First-principles data

compound & space group & case & functional & remark & (+/0) charge transition level above the VBM [eV] & (+/0) charge transition level below the CBM [eV] & (0/-) charge transition level above the VBM [eV] & (0/-) charge transition level below the CBM [eV] \\
\hline
monoclinic zirconia & P2$_1$/c & N at an interstitial site & r2SCAN with HSE06 band edges & a lower state may be missing; a charge may not be stable; the host's gap may be too narrow & 2.39 & 2.82 & 2.52 & 2.69 \\